DFT results

| compound | space group | case | theory | result |
|---|---|---|---|---|
| HfTiTaSn | P4mm | - | DFT-HSE06 | lowest ω_opt(Γ) (< 0 if imaginary) 126.6 1/cm |
| RbAuC2 | P4/mmm | -1.5% uniaxial strain along [001] | DFT-PBEsol | calculated VBM–CBM gap 1.8 eV |